orthorhombic Nb₂B₃ (Cmcm, no. 63), r²SCAN meta-GGA geometry, axes labelled b, a, c from longest to shortest
functional: r2SCAN meta-GGA
average carrier speed at the Fermi level: 7.06 ×10⁵ m/s

orthorhombic Pt₂Al (Pmma, no. 51), r2SCAN-optimized geometry with lattice parameters b < c < a
functional: r2SCAN meta-GGA
average carrier speed at the Fermi level: 3.76 ×10⁵ m/s

orthorhombic HfPdSi (Pnma, no. 62), r²SCAN geometry, b < a < c setting
functional: HSE06 hybrid DFT
remark: its Fermi surface is small, so slight doping could change this greatly
average carrier speed at the Fermi level: 4.63 ×10⁵ m/s

orthorhombic YGe₃ (Cmcm, no. 63), r²SCAN meta-GGA geometry, axes labelled b, a, c from longest to shortest
functional: LAK
average carrier speed at the Fermi level: 9.16 ×10⁵ m/s

hexagonal BaSn₃ (P6₃/mmc, no. 194), relaxed using the r2SCAN functional
functional: LAK
average carrier speed at the Fermi level: 10.4 ×10⁵ m/s

Zr3Al4C6 (R-3m), r2SCAN structure
functional: LAK
average carrier speed at the Fermi level: 5.09 ×10⁵ m/s

rhombohedral In₃Te₄ (R3̄m, no. 166), relaxed using the r2SCAN functional
functional: r²SCAN + SOC
remark: without dispersion, so weakly bound layers or chains may lie too far apart
average carrier speed at the Fermi level: 8.26 ×10⁵ m/s

chalcopyrite TlCuSe₂, relaxed using the r2SCAN functional
functional: DFT (PBEsol)
remark: its Fermi surface is small, so slight doping could change this greatly; it has a gap, or nearly one, in some functional, so may be no metal
average carrier speed at the Fermi level: 2.33 ×10⁵ m/s

tetragonal Ca₅Ag₃ (I4/mcm, no. 140), relaxed using the r2SCAN functional
functional: r2SCAN meta-GGA
average carrier speed at the Fermi level: 4.63 ×10⁵ m/s

alpha-Zr (P6₃/mmc, no. 194), relaxed using the r2SCAN functional
functional: r2SCAN meta-GGA
average carrier speed at the Fermi level: 4.85 ×10⁵ m/s

Nb₂CS MAX phase, relaxed using the r2SCAN functional
functional: r²SCAN + SOC
average carrier speed at the Fermi level: 5.84 ×10⁵ m/s

orthorhombic BaIrIn₄ (Pmma, no. 51), r2SCAN-optimized geometry with lattice parameters b < c < a
functional: r²SCAN + SOC
average carrier speed at the Fermi level: 6.01 ×10⁵ m/s

YRh3C (Pm-3m), r2SCAN structure
functional: HSE06 hybrid DFT
average carrier speed at the Fermi level: 6.34 ×10⁵ m/s

orthorhombic Sr₃Al₂Si₂ (Immm, no. 71), relaxed using the r2SCAN functional, a the shortest axis and c the longest
functional: r²SCAN + SOC
average carrier speed at the Fermi level: 4.84 ×10⁵ m/s

tetragonal LaC2 (I4/mmm), r2SCAN structure
functional: HSE06 hybrid DFT
average carrier speed at the Fermi level: 10.1 ×10⁵ m/s

tetragonal Nb₅Ni₄P₄ (I4/m, no. 87), relaxed using the r2SCAN functional
functional: r2SCAN meta-GGA
average carrier speed at the Fermi level: 2.80 ×10⁵ m/s

Ti2InN (P63/mmc), r2SCAN structure
functional: HSE06 hybrid DFT
average carrier speed at the Fermi level: 4.92 ×10⁵ m/s

rhombohedral Li₂AgGe (R3̄m, no. 166), relaxed using the r2SCAN functional
functional: LAK
average carrier speed at the Fermi level: 9.48 ×10⁵ m/s

A15 V₃As, relaxed using the r2SCAN functional
functional: HSE06 hybrid DFT
remark: this method found a gap on its coarse mesh, which may be false
average carrier speed at the Fermi level: 3.32 ×10⁵ m/s

tetragonal ZrCo₂Si₂ (I4/mmm, no. 139), relaxed using the r2SCAN functional
functional: DFT (PBEsol)
average carrier speed at the Fermi level: 4.76 ×10⁵ m/s

orthorhombic YPtGe (Pnma, no. 62), r²SCAN geometry, b < a < c setting
functional: HSE06 hybrid DFT
average carrier speed at the Fermi level: 6.97 ×10⁵ m/s

Chevrel phase InMo₆Se₈ (R3̄, no. 148), relaxed using the r2SCAN functional
functional: r²SCAN + SOC
average carrier speed at the Fermi level: 1.57 ×10⁵ m/s

hexagonal Mg2Ni (P6222), r2SCAN structure
functional: HSE06 hybrid DFT
average carrier speed at the Fermi level: 6.95 ×10⁵ m/s

CaSi2 (I41/amd), r2SCAN structure
functional: r2SCAN meta-GGA
average carrier speed at the Fermi level: 7.59 ×10⁵ m/s

orthorhombic ZrCuSi (Pnma, no. 62), r²SCAN geometry, b < a < c setting
functional: HSE06 hybrid DFT
average carrier speed at the Fermi level: 4.82 ×10⁵ m/s

ZrNiBi (F-43m), r2SCAN structure
functional: LAK
average carrier speed at the Fermi level: 4.82 ×10⁵ m/s

Zr5Pb3Sn (P63/mcm), r2SCAN structure
functional: DFT (PBEsol)
average carrier speed at the Fermi level: 3.65 ×10⁵ m/s

LiAu3 (Pm-3m), r2SCAN structure
functional: DFT (PBEsol)
average carrier speed at the Fermi level: 10.0 ×10⁵ m/s

rhombohedral CaNi₁₂B₆ (R3̄m, no. 166), relaxed using the r2SCAN functional
functional: DFT (PBEsol)
average carrier speed at the Fermi level: 3.02 ×10⁵ m/s

orthorhombic Hf₅Rh₂In₄ (Pbam, no. 55), r²SCAN meta-GGA geometry, axes labelled b, a, c from longest to shortest
functional: HSE06 hybrid DFT
average carrier speed at the Fermi level: 6.44 ×10⁵ m/s

orthorhombic Pt₃Sb₂ (Ibam, no. 72), r²SCAN meta-GGA geometry, axes labelled b, a, c from longest to shortest
functional: LAK
average carrier speed at the Fermi level: 7.52 ×10⁵ m/s

CuBe2 (Fd-3m), r2SCAN structure
functional: HSE06 hybrid DFT
average carrier speed at the Fermi level: 10.8 ×10⁵ m/s